DFT results

When the (100) surface plane of orthorhombic Si<sub>2</sub>CN<sub>4</sub> in #41 (film 5.5 angstroms in thickness) is calculated with DFT-PBE, the electron affinity is 2.69 eV.
When a potassium dopant on a barium site (K<sub>Ba</sub>) (site 1 of 2) in orthorhombic Ti<sub>2</sub>HfBa<sub>3</sub>O<sub>9</sub> in #25 (on 1 of 6 sublattice sites) is calculated with PET-OMat-S+D3(BJ) (machine-learned potential), the substitution energy is 3.79 eV.
When the (110) surface plane of CsCl-type ScAg (film 12.0 angstroms in thickness) is calculated with DFT-PBEsol, the surface energy is 1.26 J/m2.
We ran HSE06@PBE on the (11-20) surface plane of wurtzite gallium phosphide in #186 (film 3.9 angstroms in thickness) and found that its ionization potential is 6.28 eV. In the lab, GaP (F-43m) shows an ionisation energy of 5.86 eV.
When monoclinic ordered Ni<sub>2</sub>Ge<sub>0.25</sub>Si<sub>0.75</sub> in #6 is calculated with DFT-PBE, the density of states within about 0.4 eV of the Fermi level is 0.434 states/eV per atom.
We ran DFT (LDA) on a sheet of FeBi2Se4 in R-3m (2 layers) and found that its density of states within about 0.2 eV of the Fermi level is 0.713 states/eV per atom, its spin polarisation near the Fermi level is -92.51 % and its largest spin moment on one atom is 3.265 μB.
We ran PET-MAD-S 1.6 (machine-learned potential) on hexagonal YMg<sub>4</sub>Ba in #187 and found that its shear modulus (Hill average) is 18.23 GPa, its Young's modulus (Hill average) is 44.67 GPa, its elastic constant C11 is 52.90 GPa, its elastic constant C12 is 15.66 GPa, its elastic constant C13 is 14.50 GPa and its elastic constant C33 is 48.95 GPa.
When the (110) surface plane of half-Heusler SnInLi in #216 (film 9.4 angstroms in thickness) is calculated with DFT-PBEsol, the work function is 3.74 eV.
When beta-Si3N4 in P63/m is calculated with DFT-PBE, the calculated band gap is 4.25 eV. When Si3N4 (c (cubic), Fd-3m) is measured, the band gap is 4.8 eV.
When a neutral missing oxygen atom (V<sub>O</sub>) in cubic ordered KTa<sub>0.5</sub>Nb<sub>0.5</sub>O<sub>3</sub> in #225 (30-atom supercell, referenced to the pure elements) is calculated with DFT-PBE, the formation energy is 5.04 eV.
When Ru substituting for Co in CoNiSi4 in R-3m (1 in 4) is calculated with DFT-PBEsol, the lattice constant a is 3.803 Å, the lattice constant c is 18.64 Å, the mean distance from the doped site to its 8 nearest neighbours is 2.384 Å and the change in volume per atom is 2.533 %.
We ran PET-OMat-S (machine-learned potential) on a nanosheet of WMo<sub>2</sub>SeS<sub>5</sub> (remark: doubtful: the cell and its end members may not have kept one structure) and found that its energy of mixing from Mo3SeS5 and W3SeS5 as such sheets is 0.202 meV/atom.
When an aluminum dopant on a silicon site (Al<sub>Si</sub>) in thortveitite-type yttrium pyrosilicate (on 1 of 6 sublattice sites) is calculated with DFT-PBEsol, the net spin moment of the cell is 1 μB and the largest spin moment on one atom is 0.316 μB.
We ran revPBE on the (111) surface plane of β-cobalt (film 8.0 angstroms in thickness) and found that its magnetic moment is 1.67 μB/atom.
When rock-salt ZrN in Fm-3m is calculated with DFT-PBEsol, the density of states within about 0.4 eV of the Fermi level is 0.337 states/eV per atom.
When the (11-20) surface plane of rhombohedral SnPbSSe in #160 (film 6.3 angstroms in thickness) is calculated with DFT-PBEsol, the ionization potential is 4.27 eV.